First-principles data

1. tetragonal NpSbS (space group #129): HSE06 net magnetic moment μ 1.31 μB/atom
2. cubic tripotassium hexafluoroaluminate, ε<sub>biax</sub> = +1% in the (001) plane: LDA theoretical smallest valence-to-conduction band gap at the same k-point 5.970 eV
3. K₂ScRuO₆ (space group Fm3̄m): r2SCAN theoretical energy gap 0.00 eV
4. cubic Rb<sub>2</sub>SeI<sub>6</sub> (space group #225): HSEsol volume per atom 39.8 Å³/atom